Simulation summary

Q: What does PBEsol give for TbPt₄Au (F4̄3m) (fixed TbNi₄Au cell)?
A: The ⟨d<sub>NN</sub>⟩ is 2.557 angstrom and the mean Pt-site bond distance (CN = 6) is 2.422 angstrom.

Q: What does r2SCAN give for L12 TiPd<sub>3</sub> (Pm-3m, No. 221) (ε = -3.6% along [111], all other strain components zero)?
A: The ⟨d<sub>NN</sub>⟩ is 2.690 angstrom, the minimum distance from Ti to its nearest neighbors is 2.690 angstrom and the distance from titanium to the furthest atom in its first coordination sphere is 2.756 angstrom.

Task: estimate the PBEsol result for rhombohedral MgHg<sub>2</sub>ZnSe<sub>4</sub> (R3m, No. 160) (in the unit cell of MgHg<sub>2</sub>ZnS<sub>4</sub>).
Answer: ⟨d<sub>NN</sub>⟩ 2.431 angstrom and mean Se-site bond distance (CN = 4) 2.471 angstrom

Q: What does HSE06 give for tetragonal Ba<sub>4</sub>CdO<sub>5</sub> (I4/m, No. 87) (in the unit cell of Ba<sub>4</sub>SrO<sub>5</sub>)?
A: The ⟨d<sub>NN</sub>⟩ is 2.592 angstrom and the mean Cd-site bond distance (CN = 6) is 2.582 angstrom.

Task: estimate the r2SCAN result for orthorhombic MgGa<sub>2</sub>O<sub>4</sub> (Pnma, No. 62) (+2.25% [100]/[010] shear strain).
Answer: ⟨d<sub>NN</sub>⟩ 1.973 angstrom, minimum distance from O to its nearest neighbors 1.908 angstrom and distance from oxygen to the furthest atom in its first coordination sphere 2.343 angstrom

Q: What does r2SCAN give for rhombohedral V<sub>3</sub>Mo<sub>3</sub>Si<sub>2</sub> (R32, No. 155) (+5.4% [1-100]/[0001] shear strain)?
A: The ⟨d<sub>NN</sub>⟩ is 2.432 angstrom, the minimum distance from Si to its nearest neighbors is 2.577 angstrom and the distance from silicon to the furthest atom in its first coordination sphere is 2.773 angstrom.

Q: What does rVV10 give for monoclinic C<sub>2</sub>H<sub>4</sub>N<sub>2</sub>NiSe<sub>4</sub> (P2<sub>1</sub>/c, No. 14) (in the unit cell of C<sub>2</sub>H<sub>4</sub>N<sub>2</sub>NiS<sub>4</sub>)?
A: The ⟨d<sub>NN</sub>⟩ is 1.433 angstrom and the mean first-shell distance at the Se site is 1.889 angstrom.

Task: estimate the r²SCAN+D3(BJ) result for monoclinic Zr<sub>2</sub>VS<sub>4</sub>Te<sub>2</sub> (Cm, No. 8) (+3% [010]/[001] shear strain).
Answer: ⟨d<sub>NN</sub>⟩ 2.542 angstrom, minimum distance from S to its nearest neighbors 2.363 angstrom and distance from sulfur to the furthest atom in its first coordination sphere 2.570 angstrom

Q: What does HSE06 give for Na2AgTl3S6 (C2/m) (+2.25% biaxial strain in the (001) plane, other dimensions held)?
A: The ⟨d<sub>NN</sub>⟩ is 2.703 angstrom, the minimum distance from Na to its nearest neighbors is 2.871 angstrom and the distance from sodium to the furthest atom in its first coordination sphere is 3.015 angstrom.

Task: estimate the r²SCAN+rVV10 result for rhombohedral MnS<sub>2</sub> (R-3m, No. 166) (in the unit cell of TiS<sub>2</sub>).
Answer: ⟨d<sub>NN</sub>⟩ 2.353 angstrom and mean Mn-site bond distance (CN = 6) 2.353 angstrom

Q: What does HSE06 give for La2STeH2 (P-3m1) (+3% uniaxial strain along [1-100], other dimensions held)?
A: The ⟨d<sub>NN</sub>⟩ is 2.652 angstrom, the minimum distance from S to its nearest neighbors is 3.031 angstrom and the distance from sulfur to the furthest atom in its first coordination sphere is 3.095 angstrom.

Q: What does r2SCAN give for cubic perovskite SrTaO3 (Pm-3m) (+4.5% biaxial strain in the (110) plane, other dimensions held)?
A: The ⟨d<sub>NN</sub>⟩ is 2.228 angstrom, the minimum distance from Ta to its nearest neighbors is 2.062 angstrom and the distance from tantalum to the furthest atom in its first coordination sphere is 2.107 angstrom.